First-principles data

Formula	Symmetry	System	Theory	Remark	Result	experiment
Ge5Si5C4	R3m	at 6 GPa	r²SCAN	-	length of lattice vector a 3.347 Å; unit-cell parameter c 62.42 Å; density ρ 4.537 g/cm^3; average nearest-neighbour interatomic distance 2.012 Å; shortest Ge–X distance (X in the first shell) 1.956 Å; longest Ge bond length in the first coordination shell 2.342 Å	-
Xe	P63/mmc	-	HSE06+BSE	-	exciton binding energy (lowest direct state) 1.554 eV; E_opt (first bright exciton) 5.828 eV; n at 589 nm including e–h interaction 1.602	Xe (fcc, Fm-3m): exciton binding energy = 1.02 eV (Wannier series Rydberg, fitted for n >= 2); Xe (solid, Fm-3m): refractive index = 1.443 (at 546.1 nm, solid at the triple point)
PdIn2	I4/mcm	-	DFT-LDA	doubtful: it includes the strain energy of another functional's geometry	formation energy from the elements -0.4 eV per atom	-
Ca3SbBrCl2	P4/mmm	-	r²SCAN	-	V/N 31 Å^3/atom	-